{"formula": "AgPbTeF", "sg": "P4/nmm, no. 129", "case": "at 3 GPa", "xc": "DFT-PBEsol", "minimum optical phonon frequency ω_min at the Γ point (imaginary modes negative) [cm^-1]": 44.69, "average high-frequency dielectric constant": 12.31, "directionally averaged long-wavelength refractive index": 3.508}
{"formula": "W3Rh2Pt", "sg": "P4/mmm, no. 123", "xc": "DFT-HSE06", "minimum optical phonon frequency ω_min at the Γ point (imaginary modes negative) [cm^-1]": 82.41}
{"formula": "Hf3Te2", "sg": "I4/mmm, no. 139", "case": "+1.5% biaxial strain in the (001) plane", "xc": "HSE06+D3(BJ)", "minimum optical phonon frequency ω_min at the Γ point (imaginary modes negative) [cm^-1]": 68.94}
{"formula": "Ag2GeSiS4", "sg": "Fmm2, no. 42", "xc": "DFT-PBEsol", "minimum optical phonon frequency ω_min at the Γ point (imaginary modes negative) [cm^-1]": 36.84}
{"formula": "Zr4W", "sg": "I4/m", "xc": "PET-OMat-S (machine-learned potential)", "minimum optical phonon frequency ω_min at the Γ point (imaginary modes negative) [cm^-1]": 68.64}
{"formula": "Ca6S5", "sg": "C2/m, no. 12", "xc": "DFT-r2SCAN", "minimum optical phonon frequency ω_min at the Γ point (imaginary modes negative) [cm^-1]": 128.6, "mean κ_lat (T = 300 K) [W m-1 K-1]": 10.69, "mean κ_lat of the monoisotopic crystal at T = 300 K [W m-1 K-1]": 11.10}
{"formula": "TaMo5", "sg": "P2/m, no. 10", "case": "+2% uniaxial strain along [100], other dimensions held", "xc": "EAM (force field)", "minimum optical phonon frequency ω_min at the Γ point (imaginary modes negative) [cm^-1]": 136.7}
{"formula": "Hf2Ir", "sg": "I4/mcm, no. 140", "xc": "GAM", "minimum optical phonon frequency ω_min at the Γ point (imaginary modes negative) [cm^-1]": 76.41}
{"formula": "RhInBr6", "sg": "C2", "xc": "rVV10", "minimum optical phonon frequency ω_min at the Γ point (imaginary modes negative) [cm^-1]": 53.75}
{"formula": "HfCuSn", "sg": "P6_3mc, no. 186", "xc": "DFT-HSE06", "minimum optical phonon frequency ω_min at the Γ point (imaginary modes negative) [cm^-1]": 89.59}
{"formula": "ZrTi2InB", "sg": "P4/mmm, no. 123", "xc": "DFT-PBEsol", "minimum optical phonon frequency ω_min at the Γ point (imaginary modes negative) [cm^-1]": 115.0}
{"formula": "CaZr2Ir2", "sg": "I4/mmm, no. 139", "case": "-3% biaxial strain in the (001) plane", "xc": "PET-OMAD-S (machine-learned potential)", "minimum optical phonon frequency ω_min at the Γ point (imaginary modes negative) [cm^-1]": 100.2}
{"formula": "CsK2TlCl4", "sg": "P2/m, no. 10", "xc": "HISS", "minimum optical phonon frequency ω_min at the Γ point (imaginary modes negative) [cm^-1]": 31.30}
{"formula": "LaInO3", "sg": "P6_3/mmc, no. 194", "xc": "r²SCAN+D3(BJ)", "minimum optical phonon frequency ω_min at the Γ point (imaginary modes negative) [cm^-1]": 71.01, "average high-frequency dielectric constant": 4.175, "directionally averaged long-wavelength refractive index": 2.043, "refractive index difference n_e − n_o": -0.026}
{"formula": "LiZrSe2", "sg": "P-3m1, no. 164", "xc": "DFT-PBEsol", "minimum optical phonon frequency ω_min at the Γ point (imaginary modes negative) [cm^-1]": 145.4}
{"formula": "In2Pd3Zn", "sg": "P4/mmm, no. 123", "xc": "SevenNet-0 (machine-learned potential)", "minimum optical phonon frequency ω_min at the Γ point (imaginary modes negative) [cm^-1]": 57.10}
{"formula": "ordered Al0.25Ga0.75P", "sg": "P3m1, no. 156", "xc": "DFT-HSE06", "minimum optical phonon frequency ω_min at the Γ point (imaginary modes negative) [cm^-1]": 67.99}
{"formula": "AlBr2", "sg": "C2/m", "case": "on the lattice of GaBr2", "xc": "DFT (LDA)", "remark": "doubtful: it relaxed to a cell whose proportions differ from the given one's by over 8%", "minimum optical phonon frequency ω_min at the Γ point (imaginary modes negative) [cm^-1]": 29.03}
{"formula": "Mg2Pd3Sb", "sg": "P-3m1, no. 164", "xc": "DFT-HSE06", "minimum optical phonon frequency ω_min at the Γ point (imaginary modes negative) [cm^-1]": 67.34}
{"formula": "MnCo", "sg": "Pmma, no. 51", "case": "+0.5% biaxial strain in the (001) plane", "xc": "DFT-PBEsol", "minimum optical phonon frequency ω_min at the Γ point (imaginary modes negative) [cm^-1]": 158.1}
{"formula": "In3Ga2P2Sb3", "sg": "C2, no. 5", "case": "+0.8% biaxial strain in the (010) plane", "xc": "DFT-PBEsol", "minimum optical phonon frequency ω_min at the Γ point (imaginary modes negative) [cm^-1]": 57.23}
{"formula": "AcScTeO6", "sg": "P312, no. 149", "case": "-2% uniaxial strain along [0001]", "xc": "MACE-MPA-0+D3(BJ) (machine-learned potential)", "minimum optical phonon frequency ω_min at the Γ point (imaginary modes negative) [cm^-1]": 83.91}
{"formula": "HgCdSSe", "sg": "R3m, no. 160", "xc": "DFT-PBEsol", "minimum optical phonon frequency ω_min at the Γ point (imaginary modes negative) [cm^-1]": 27.75, "mean κ_lat (T = 300 K) [W m-1 K-1]": 2.170, "κ_L (⊥ c, 300 K) [W m-1 K-1]": 2.256, "mean κ_lat of the monoisotopic crystal at T = 300 K [W m-1 K-1]": 2.189}
{"formula": "Cd2SnPbPBi3", "sg": "P1, no. 1", "case": "on the lattice of Cd2SnPbPSb3", "xc": "DFT-PBEsol", "remark": "doubtful: the cells may differ in a second way, such as a distortion that only some of them made, so their differences needn't come from the stated change", "minimum optical phonon frequency ω_min at the Γ point (imaginary modes negative) [cm^-1]": 13.82}
{"formula": "Y2S2Se", "sg": "Immm, no. 71", "xc": "DFT (LDA)", "minimum optical phonon frequency ω_min at the Γ point (imaginary modes negative) [cm^-1]": 57.42}
{"formula": "Al2CO", "sg": "I-42d, no. 122", "xc": "DFT-PBEsol", "minimum optical phonon frequency ω_min at the Γ point (imaginary modes negative) [cm^-1]": 265.2, "average high-frequency dielectric constant": 5.718, "mean κ_lat (T = 300 K) [W m-1 K-1]": 43.11, "κ_L (⊥ c, 300 K) [W m-1 K-1]": 40.89, "c-axis lattice thermal conductivity at 300 K [W m-1 K-1]": 47.54, "mean κ_lat of the monoisotopic crystal at T = 300 K [W m-1 K-1]": 43.17}
{"formula": "TiGe3C4", "sg": "P3m1, no. 156", "xc": "DFT-PBEsol", "minimum optical phonon frequency ω_min at the Γ point (imaginary modes negative) [cm^-1]": 97.89, "average high-frequency dielectric constant": 10.60, "directionally averaged long-wavelength refractive index": 3.255}
{"formula": "Sn2Ge4SiC", "sg": "Fmm2, no. 42", "xc": "DFT-HSE06", "minimum optical phonon frequency ω_min at the Γ point (imaginary modes negative) [cm^-1]": 83.42}
{"formula": "Mg2HgZn5Se8", "sg": "P3m1", "case": "on the lattice of Mg2HgZn5S8", "xc": "DFT-PBEsol", "minimum optical phonon frequency ω_min at the Γ point (imaginary modes negative) [cm^-1]": -27.02}
{"formula": "Ti6In2N", "sg": "Fm-3m, no. 225", "xc": "DFT-PBEsol", "minimum optical phonon frequency ω_min at the Γ point (imaginary modes negative) [cm^-1]": 76.89}
{"formula": "InB3P2As2", "sg": "Amm2", "xc": "HSE12s", "minimum optical phonon frequency ω_min at the Γ point (imaginary modes negative) [cm^-1]": 60.67}
{"formula": "BaSrCdAs2", "sg": "Cmc21", "xc": "DFT-HSE06", "minimum optical phonon frequency ω_min at the Γ point (imaginary modes negative) [cm^-1]": 61.83}